Calculated properties

A15 V3Sb (Pm-3n)
functional: LDA
ΔHf: -0.26 eV per atom

KMnO2 (I-42d)
functional: r2SCAN
ΔHf: -1.88 eV per atom

Nb3B3C (Cmcm)
functional: PBE
ΔHf: -0.73 eV per atom

BaV2Cl6 (P-31m)
functional: r2SCAN+U
ΔHf: -2.02 eV per atom